At the LAK on r2SCAN geometries level, an O atom (bonded to 2 Ga and 2 Zn; 3.04 Å from the defect) at interstitial H (charge +1; as a hydroxyl; nearest metals Zn at 2.5 Å, Zn at 2.6 Å, In at 2.7 Å, Zn at 2.9 Å and Zn at 3.0 Å) in amorphous InGaZnO₄ generated with a cooling rate of 3 K/ps (remark: such values missed their lab check; a learned potential made the glass) shows a ¹⁷O quadrupole coupling C_Q (eQV_zz/h) of 2.93 MHz.